Computed values

| crystal | case | theory | shortest adsorbate–surface Ta–F distance [angstrom] | maximum change in Ta–Cl bond length upon adsorption [angstrom] |
|---|---|---|---|---|
| TaCl$_5$ adsorption on Si(100)-2×1 with a single F on each atom of every dimer | coverage 0.85 per nm², intact | r²SCAN+rVV10 | 2.29 | 0.099 |